First-principles data

[harmonic transition-state theory on optB88-vdW//rev-vdW-DF2] reaction Ru(acac)2(CO)2* → Ru(acac)(CO)2* + acac* on Ru(0001) precovered with 4.4 C2H5 per nm², 1.59 nm² cell, acac: acetylacetonate (remark: the same calculation in rev-vdW-DF2 missed its lab check on clean surfaces' barriers; the layer rearranges into a higher form than its reference, and a lower one may exist; the search may have missed a lower arrangement of the layer; a lower path may have been missed; may be too fast, as any rise to the separated fragments isn't counted): log10 of the forward rate constant in s⁻¹ (200 °C) = -0.5, log10 of the forward rate constant in s⁻¹ (300 °C) = 2.1, log10 of the forward rate constant in s⁻¹ (400 °C) = 3.9
[RPBE on r²SCAN geometries] titanium monocarbide (space group Fm-3m, no. 225), beryllium diffusion by exchange with a vacancy, substituting for Ti, as a complex with a vacant Ti site (remark: not checked against measurements; a lower path may be missing; may be too low, as another hop didn't converge; activation energies built on it missed their lab check): migration barrier (in all three dimensions) = 4.33 eV, top of the highest hop in which the guest moves (above the lowest guest-vacancy pair) = 2.93 eV
[HSE06 on r²SCAN+rVV10 geometries] monoclinic (P21/c) ZrO2 with La on 6.25% of the cation sites and Ta on 6.25% of the cation sites, clamped to the polar phase's (001) plane at 0% biaxial strain, in its own lowest orientation, one quasi-random Zr28La2Ta2O64 cell (remark: not checked against measurements): energy relative to the polar Pca21 film = -34.6 meV per formula unit
[HSE06] interstitial H near the interfaces of the Si(110)/SiO2/HfO2 stack, 1.8 Å into the amorphous SiO2 from interface 1, the upper (110) face of Si against SiO2, bonded to 1 O at charge +1, bonded to 1 Hf + 1 Si at charge -1 (remark: one site in one model; shallow levels aren't counted; its depth differs with its charge): stable charge with the Fermi level at the VBM of Si = 1 e, stable charge with the Fermi level at the CBM of Si = -1 e
[HISS] oxygen vacancy with incorporated hydrogen near the interface between amorphous ZrO2 and the amorphous Al2O3 beneath it, 0.1 Å into the a-Al2O3 from interface 1 (remark: one site in one model; the passivant doesn't stay bonded at the defect; includes a wider rearrangement of the stack; its depth differs with its charge; the same calculation in HSE06 missed its lab check): transition level above valence band of amorphous ZrO2 (+3/+1) = 3.92 eV
[ωB97X-D3(BJ)] pre-reaction complex of the gas-phase ligand exchange W(CH3)F5 + Al(CH3)3 → W(CH3)2F4 + Al(CH3)2F, spin-zero state: W-F distance (bond that the reaction breaks) = 1.93 Å, W-F Mayer bond order (bond that the reaction breaks) = 0.74, Al-C distance (bond that the reaction breaks) = 1.97 Å, Al-C Mayer bond order (bond that the reaction breaks) = 1.03, W-C distance (bond that the reaction forms) = 4.00 Å, W-C Mayer bond order (bond that the reaction forms) = 0.02
[DD-RSH-CAM] cadmium telluride, Bi_Te: distance from the Bi atom to its nearest neighbour, Cd (charge +1) = 2.89 Å, displacement of the Bi atom from the lattice site (charge +1) = 0.09 Å, distance from the Bi atom to its nearest neighbour, Cd (charge 0) = 2.81 Å, displacement of the Bi atom from the lattice site (charge 0) = 0.02 Å
[r2SCAN] baddeleyite-type hafnium dioxide, nearest-neighbor V_O–S_O pair, O sites with 3 Hf ligands, mean bond length 2.08 Å, and 3 Hf ligands, mean bond length 2.08 Å, net spin moment 1 μB when the charge is -1 and 0 μB when it is -2 (remark: it has rearranged away from the named sites; one charge is never the lowest (negative U); the host also self-traps holes; such values missed their lab check): emission width at 0 K (hole capture at charge -2) = 0.43 eV
[r²SCAN with HSE06 band edges] cubic dysprosium(III) oxide, Fe_i, optimal growth conditions for doping, Fe at 0 eV on a chemical-potential scale where the pure element is 0 (remark: a lower state may be missing; an unsure finite-size correction; the guest's 4f shell is frozen; not checked against measurements): formation energy with Fermi level at valence band top (charge +5) = -5.69 eV, formation energy with Fermi level at valence band top (charge +4) = -5.50 eV, formation energy with Fermi level at valence band top (charge +3) = -5.09 eV
[r²SCAN+rVV10] bare germanium (001) surface with a 2×1 reconstruction, band of the bend of GeH bonded to B and two Ge (mixed with the Ge-B stretch of BH2 bonded to two Ge; skeletal bend at GeH bonded to B and two Ge; the lower in wavenumber of 2 such; one mode per cell) at the reacting site after the step BH3(g) → BH2* + H* (at the two atoms of one dimer (bare Ge and bare Ge)), 2.6 nm² per periodic cell (remark: not checked against measurements; other bonds also changed, which the equation doesn't show; the product may have lower forms): infrared intensity (per cell, field normal to the surface) = 0.4 km/mol
[HISS] cuprite (dicopper oxide), Zn_Cu, total spin moment of 0 μB in the +1 charge state and 1 μB in the 0 charge state (remark: other motions may carry the capture; such barriers missed their lab check, and real ones can be far lower): Marcus capture barrier (electron capture at charge +1) = 0.14 eV
[r²SCAN+rVV10] amorphous-phase Zn2SiO4, reaction Zn-O + CH3OH → Zn-OCH3 + H-O of one molecule with one Zn-O bond, at one 1.94 Å bond picked for a low transition state, with the attacked Zn bonded to 4 O, and the leaving O to 1 Si and 2 Zn at angles of 91° and 164° to the bond, with the molecule beside it, before it reacts (remark: a learned potential made the glass; other bonds change too): distance from the attacked Zn to the leaving O = 2.01 Å, distance from the attacked Zn to the molecule's O = 2.52 Å, distance from the molecule's O to the transferred H = 0.99 Å, distance from the leaving O to the transferred H = 2.79 Å
[ωB97M-V/SMD//B3LYP-D4] second intermediate in the aqueous cleavage of the Si-O bond of SiF-O at a bridgehead of the cage Si(OSiH2O)3SiH (a cluster model of SiO2) by HF, 3 further explicit waters, etchant at 1 mol/L, associative path; at this point: adduct: Si-O Wiberg bond order (bond to the leaving group) = 0.35, intrinsic atomic orbital charge on the central Si = 1.98 e, intrinsic atomic orbital charge on the leaving O = -0.86 e
[r²SCAN on r²SCAN+rVV10 geometries] bare wurtzite ZnO(10-10), surface Zn atom (bonded to 2 O, and to 2 F of the adsorbate; 0.1 Å below the adsorbate-free surface's top heavy atom) beside reacted MoF6 (split into F5MoO (with O from the slab, on Zn) and F (on Zn)), coverage 0.75 per nm² (remark: other products may be lower): Bader charge of Zn (ground state) = 1.36 e, Bader charge of Zn (with the core hole, counting its charge) = 1.97 e
[r²SCAN-D4/SMD//B3LYP-D4] H3O⁺-assisted cleavage of the Ge–O bond by HF in water for the GeH(SiH3)2-OH cluster model of SiGe, with 3 extra water molecules treated explicitly, 1 mol L⁻¹ preassembled etchant, via an associative pathway (remark: this method missed its lab check; a structure keeps a stray imaginary mode): Gibbs energy of the reactant complex relative to the separated reactants (25 °C) = 13.6 kJ/mol
[r2SCAN] Ru at the Cu/α-Al2O3 coincidence phase boundary, (111) plane of Cu against the O-terminated (0001) plane of α-Al2O3, solute on an Cu site 2.8 Å from the interface, one per 0.72 nm², 13:4 cell match, 13.9° rotation, Al2O3 strain -4.2% and -4.2% (remark: not checked against measurements; an idealized interface, with no sites tried inside the Al2O3; the host has moments that may be an artifact): segregation energy from a substitutional site in bulk Cu (negative if bound) = 0.07 eV
[rev-vdW-DF2] hydroxylated (101) face of α-cristobalite SiO2 with 4.9 OH nm⁻² present as single silanols, band of the antisymmetric N-C stretch of CH2 bonded to C and N (mixed with the rock of CH3 bonded to C; rock of CH2 bonded to C and N; one mode per cell) at the reacting site after the step O-SiMe3* + SiH2(NEt2)2 → O-SiH2(NEt2)* + SiMe3(NEt2) (earlier: SiMe3(NMe2) binds at O-H and loses NMe2 as HNMe2), 1.6 nm² per periodic cell (remark: such values missed their lab check in r2SCAN+rVV10; the product may have lower forms): harmonic wavenumber = 1143 cm-1
[r2SCAN] calcia (space group Fm-3m, no. 225), shear plane (111), shear direction [11-2], remaining stresses zero (remark: past the first instability in r2SCAN): strain energy (at 42% shear strain) = 512.7 meV/atom, strain energy (at 45.5% shear strain) = 577.4 meV/atom, strain energy (at 49% shear strain) = 641.7 meV/atom, strain energy (at 52.5% shear strain) = 704.8 meV/atom
[r²SCAN+rVV10 on rescaled r²SCAN geometries] rhodium silicide (space group Pnma, no. 62), He bound to the Rh vacancy, He surrounded by 6 Si and 4 Rh, including the cost of creating the vacancy, relative to gas-phase He and pure elemental Rh (remark: not checked against measurements): solution energy (without zero-point energy) = 4.55 eV, solution energy (with zero-point energy from r2SCAN) = 4.65 eV
[ωB97X-D3(BJ)] gaseous Cu(acac)(PMe3), name: (acetylacetonato)(trimethylphosphine)copper: Hirshfeld charge on the Cu atom = 0.29 e, Hirshfeld charge on the acetylacetonato ligand = -0.48 e, Hirshfeld charge on the trimethylphosphine ligand = 0.20 e
[r²SCAN+rVV10] polar orthorhombic ZrO2 (space group Pca2_1) with 6.25% of the cations replaced by Mg and 12.5% by Nb, stress-free cell, one SQS of composition Zr26Nb4Mg2O64, uniform +P to -P reversal, polar ↔ spacer layers (remark: the band's highest image may be no saddle; another path to the same state is lower): volume per cation site (at the transition state) = 35.70 Å³, theoretical band gap (at the transition state) = 3.84 eV
[B3LYP-D4/C-PCM] TS2 for the aqueous H2O2 oxidation of the Si-Ge bond in the Si(GeH3)(OH)2-GeH3 cluster model of SiGe, 2 further explicit waters, etchant at 1 mol/L, multistep oxidation; at this point: Ge-O forms, Si-Ge breaks, O-O breaks and H transfer: Si-Ge distance (bond to the leaving group) = 2.526 Å, magnitude of the imaginary frequency = 425 cm-1
[r²SCAN on HSE06 geometries] 4H-silicon carbide (space group P63mc, no. 186), nearest-neighbor Mg_Si–As_Si pair, 4H polytype, charge 0, spin 1/2, on the quasi-cubic site of Si and the quasi-cubic site of Si, about C1 symmetry, nucleus: C with 3 Si at 1.85 to 1.87 Å and 1 Mg at 2.17 Å, with the most spin: net spin on the atom (in its Voronoi cell) = 0.518 electrons
[r²SCAN+rVV10] Si0.5Ge0.5(100)-(2×1) surface, each dimer atom capped by one Cl, etch step Cl(g) → Cl (on the site's own Ge), with none of the surface's bonds parted, though Ge-Ge is stretched to 3.0 Å (the first reaction of Cl• near the Ge-Si dimer bond of (*Ge)2(*SiCl)GeCl), r(Ge–Cl) 2.16 Å, r(Ge–Ge) 2.44 and 2.45 Å, r(Ge–Si) 2.47 Å in the initial state, 1.22 nm² cell (remark: its electronic state is in doubt; one random arrangement of the alloy; the etchant has already bound at the start; the saddle may be that of another motion): zero-point correction to the activation barrier (from the start of the path) = -0.02 eV
[r²SCAN on HSE06 geometries] bixbyite indium sesquioxide, nearest-neighbor Zn_In–Hf_In pair, charge +1, spin 1/2, on the In site with 6 O at a mean 2.19 Å and the In site with 6 O at a mean 2.19 Å, about C1 symmetry, nucleus: O with 1 Zn at 2.08 Å and 3 In at 2.24 to 2.43 Å, with the most spin (remark: a lower, rearranged state exists): quadrupole coupling eQVzz/h of ¹⁷O = -7.51 MHz, net spin on the atom (in its Voronoi cell) = 0.414 electrons
[PBEsol (partly with r²SCAN force constants) + T-matrix and Boltzmann transport] ZnInGaO4 (space group R3m), Br on O's site, ordered model, (1 Ga + 3 Zn)-coordinated O site, charge +1, no free-carrier scattering, 1e20 defects/cm³, averaged over directions (remark: the same calculation in r2SCAN missed its lab check on dopants that give free carriers; the defect's scattering is probably a little low; the real, disordered material conducts heat much less well): lattice thermal conductivity at 300 K (with only the defect's force-constant change) = 19.1 W/(m K)
[PBEsol ΔSCF on r²SCAN geometries] monoclinic ZrO2 (space group P21/c), Al on Zr's site next to Ta on Zr's site, charge 0, atom: Ta with 7 O at 1.94 to 2.29 Å, part of the defect (remark: such values missed their lab check, which had only other elements; the frozen core may make Ta's shifts 10 to 20% too large): core-level Ta 4f binding-energy shift (relative to Ta on Zr's site at charge +1) = -0.38 eV
[PBEsol + defect scattering theory] RuAl (space group Pm-3m), B on Al's site near Al on Ru's site (remark: not checked against measurements): residual resistivity in the dilute limit = 10.4 μΩ cm per at.%
[rev-vdW-DF2] adsorbed IrF6 on IrAl(110) (mixed Al/Ir termination, 15.6 Ir/nm² preadsorbed), slab cell with a surface area of 1.02 nm²: net Bader charge on the adsorbate = -1.07 e, work function change on adsorption = 1.70 eV, highest harmonic wavenumber of the adsorbate = 647 cm-1
[r2SCAN] purple gold (space group Fm-3m, no. 225), Ti_Al, Δμi ≤ 0 and vacancy E_f ≥ 0 as the only bounds on the rich limits, no limits from other compounds (remark: not checked against measurements): solution energy (Au-rich, Ti from bulk Ti) = -0.24 eV, solution energy (Al-rich, Ti from bulk Ti) = 0.49 eV
[HSE06] ordered Ga0.5Al0.5Sb (space group P-4m2, no. 115), Y_Ga, ordered alloy, chemical potentials referenced to the elemental phases (remark: a hybrid suits this metal reservoir poorly; not checked against measurements): formation energy with Fermi level in mid gap = -0.15 eV, most stable charge with Fermi level in mid gap = 0.00 e, formation energy with Fermi level at valence band top (charge 0) = -0.15 eV
[binary-encounter-Bethe (BEB) theory on G0W0 levels//ωB97X-D3(BJ)] gaseous InHBr2, name: dibromohydridoindium (remark: not checked against measurements): total electron-impact ionization cross section at 12 eV = 0.677 Å², total electron-impact ionization cross section at 15 eV = 2.98 Å², total electron-impact ionization cross section at 20 eV = 6.28 Å², total electron-impact ionization cross section at 30 eV = 10.1 Å², total electron-impact ionization cross section at 50 eV = 12.7 Å², total electron-impact ionization cross section at 70 eV = 13.0 Å²